DFT results

formula & space group & system & functional & remark & result \\
\hline
wurtzite ZnO & P63mc & Ag on Zn's site next to interstitial Zn, charge +1, atom: O with 4 Zn at 1.94 to 2.31 Å and 1 Ag at 2.12 Å, 2.1 Å from the defect & r2SCAN & - & O Bader charge q (ground state) -1.22 e; shift in the QTAIM atomic charge of O from its value in the defect-free crystal 0.05 e \\
ZnInGaO$_4$ (indium gallium zinc oxide) & R3m & Mg atom occupying an In lattice site (Mg$_{\mathrm{In}}$) & DD-RSH-CAM & a charge may not be stable; the host's gap may be too wide; this method missed its lab check & (−1/0) charge transition level above the VBM 1.68 eV; (−1/0) charge transition level below the CBM 2.79 eV \\
O$_2$_i molecule in a-In-Ga-Zn-O at an In:Ga:Zn atomic ratio of 1:1:2 & - & charge -2, as a peroxide ion, with O bonded to Zn at 2.00 Å, Ga at 2.01 Å, and O bonded to In at 2.28 Å, In at 2.48 Å & r2SCAN & a learned potential made the glass & interatomic distance in the O–O bond 1.487 Å; highest local vibrational mode frequency of the defect (harmonic, frozen host) 848 cm^-1; average partial charge of that oxygen from Bader analysis -0.71 e \\
surface step Al(CH3)2* + RuCl2(CO)3* → Al(CH3)2Cl* + RuCl(CO)3* on the aluminum-terminated (100) face of RuAl & - & - & harmonic transition-state theory on rev-vdW-DF2 & this method missed its lab check on barriers; close to its periodic image, so may depend on the cell's size; no saddle, as the path falls straight to the products & lg(k$_f$/s⁻¹) at 200 °C, site-normalised, unit coverages 13.0; lg(k$_f$/s⁻¹) at 300 °C, site-normalised, unit coverages 13.1; lg(k$_f$/s⁻¹) at 400 °C, site-normalised, unit coverages 13.1; base-10 logarithm of the per-site reverse rate constant in s⁻¹ at 300 °C and unit coverages 3.1 \\
gaseous CHFBr & - & name: bromofluoromethyl radical & r²SCAN-D4//ωB97X-D3(BJ) & - & adiabatic ionization potential 8.40 eV \\
cyclic surface species [C(C(CH)(CH$_3$))CHCHC(CH$_2$)CHCH] on Ru(10$\bar{1}$1) & - & - & rev-vdW-DF2 & - & q$_{ads}$ (Bader) -0.90 e; adsorption-induced work function shift Δφ for a surface area of 1.59 nm² per adsorbate -0.79 eV; largest harmonic frequency of the adsorbed species 3088 cm^-1 \\
amorphous InGaZnO_x (In/Ga/Zn molar ratio 1/3/2) & - & O atom (bonded to 1 In and 2 Ga; 2.56 Å from the defect) at interstitial H (charge -1; as H on metal; nearest metals Zn at 1.6 Å, Ga at 2.2 Å, Zn at 2.7 Å, Ga at 2.9 Å and In at 3.0 Å) & HSE06 on r²SCAN geometries & such values missed their lab check; a learned potential made the glass; usually not the lowest form at this charge & oxygen-17 quadrupolar coupling C_Q 5.42 MHz \\
a free-standing (011) film of 16 cation layers cut from monoclinic (P21/c) Hf0.5Zr0.5O2 & - & Hf and Zr in alternate planes, bare & one-shot HSE06 on r²SCAN+rVV10 orbitals and geometries & not checked against measurements & surface energy (mean of both faces) 1.54 J m-2; total energy relative to the bulk m-phase (P21/c) 226.5 meV per cation \\